chalcopyrite ZnSnP2 [I-42d] was studied in DFT (PBE), where its volume equals 23.2 Å³ per atom.

Within DFT-LDA, K2SnGeCl6 [Pm] (remark: doubtful) is found to have a hole mass (harmonic mean over directions) of 1.066 m_e.